Crystal & Functional & Nb Hirshfeld charge (first product) [e] & Length of the new carbon–fluorine bond in the second reaction product [Å] & Mayer bond order between the newly bonded C and F atoms in the second product & q$_{Hirshfeld}$(C) in product 2 [e] \\
\hline
the gas-phase abstraction NbF5 + CH3 → NbF4 + CH3F & ωB97X-D3(BJ) & 1.03 & 1.39 & 0.86 & -0.01 \\